DFT results

An O atom (neighbours Ga at 1.89 Å (which has 4 O), Ga at 1.95 Å (5 O), Ga at 1.98 Å (5 O); 3.2 Å from the defect) at an O vacancy holding one H (charge 0; as H on metal; the missing O was bonded to 2 Ga and 1 Zn; nearest metals Zn at 1.7 Å, Ga at 1.8 Å, Ga at 2.2 Å, Zn at 3.8 Å and Zn at 3.8 Å) in amorphous gallium zinc oxide with an atomic Ga:Zn ratio of 2:1 was studied in LAK on r2SCAN geometries (remark: not checked against measurements; a learned potential made the glass; the structure isn't a minimum in HSE06; it may ionize in a larger cell; this form is never the stable one in HSE06), where its one-third of the trace of the ¹⁷O hyperfine tensor equals -77.0 MHz, its smallest-magnitude principal component of the oxygen-17 hyperfine interaction equals -66.2 MHz, its ¹⁷O HFC tensor principal value of intermediate magnitude equals -66.4 MHz and its ¹⁷O hyperfine coupling Azz (largest-magnitude principal value) equals -98.4 MHz.

An O atom (neighbours Zn at 1.88 Å (which has 3 O), Zn at 1.97 Å (4 O), In at 2.00 Å (4 O); 2.32 Å from the defect) at an O vacancy holding one H (charge 0; as H on metal; the missing O was bonded to 2 In and 1 Zn; nearest metals Zn at 1.9 Å, In at 1.9 Å, In at 2.9 Å, In at 2.9 Å and Ga at 3.2 Å) in amorphous In-Ga-Zn-O (In:Ga:Zn = 4:2:3) was studied in LAK on r2SCAN geometries (remark: not checked against measurements; a learned potential made the glass; this form is never the stable one in HSE06), where its one-third of the trace of the ¹⁷O hyperfine tensor equals -17.3 MHz, its smallest-magnitude principal component of the oxygen-17 hyperfine interaction equals -7.3 MHz, its ¹⁷O HFC tensor principal value of intermediate magnitude equals -7.7 MHz and its ¹⁷O hyperfine coupling Azz (largest-magnitude principal value) equals -37.0 MHz.

An O atom (neighbours Ga at 1.82 Å (which has 4 O), Zn at 1.97 Å (4 O), In at 2.12 Å (5 O); 4.28 Å from the defect) at an O vacancy holding one H (charge 0; as H on metal; the missing O was bonded to 1 In, 2 Ga and 1 Zn; nearest metals Ga at 1.8 Å, Zn at 2.1 Å, In at 2.3 Å, Ga at 2.4 Å and In at 3.3 Å) in amorphous InGaZnO4 was studied in HSE06 on r2SCAN geometries (remark: not checked against measurements; a learned potential made the glass; it may ionize in a larger cell; this form is never the stable one in HSE06), where its one-third of the trace of the ¹⁷O hyperfine tensor equals -63.2 MHz, its smallest-magnitude principal component of the oxygen-17 hyperfine interaction equals -53.1 MHz, its ¹⁷O HFC tensor principal value of intermediate magnitude equals -53.4 MHz and its ¹⁷O hyperfine coupling Azz (largest-magnitude principal value) equals -83.0 MHz.

An O atom (neighbours Ga at 1.87 Å (which has 4 O), Zn at 1.95 Å (4 O), In at 2.11 Å (3 O); 3.5 Å from the defect) at an O vacancy holding one H (charge 0; as H on metal; the missing O was bonded to 1 In, 1 Ga and 2 Zn; nearest metals In at 1.6 Å, Zn at 2.3 Å, Zn at 2.4 Å, Ga at 2.4 Å and Ga at 3.5 Å) in amorphous In-Ga-Zn-O (In:Ga:Zn = 1:1:2) was studied in r2SCAN meta-GGA (remark: not checked against measurements; a learned potential made the glass; this form is never the stable one in HSE06), where its one-third of the trace of the ¹⁷O hyperfine tensor equals -65.9 MHz, its smallest-magnitude principal component of the oxygen-17 hyperfine interaction equals -52.4 MHz, its ¹⁷O HFC tensor principal value of intermediate magnitude equals -52.8 MHz and its ¹⁷O hyperfine coupling Azz (largest-magnitude principal value) equals -92.4 MHz.